First-principles data

Compound  Case  Theory  Remark  Result
InGaZnO4 in the amorphous phase  O atom (bonded to 3 In and 1 Zn at 2.02 to 2.34 Å), defect-free, quenched sample 8  LAK on r2SCAN geometries  such values missed their lab check; a learned potential made the glass  ¹⁷O QCC (C_Q) -1.82 MHz
α-cristobalite SiO2(101) with 4.9 Q3 silanols per nm²  etch step (*NH)3SiF + HCl(g) → (*NH)2SiClF + *NH2 (HCl breaking the Si-N back bond; NH in place of three of the site's O neighbours), 1.63 nm² cell  RPBE//r2SCAN+rVV10  r2SCAN+rVV10 missed its lab check on barriers; a higher saddle may lie on the way; the saddle covers only a later part of the step; the saddle covers only part of the step  E_a,reverse relative to an intermediate 0.24 eV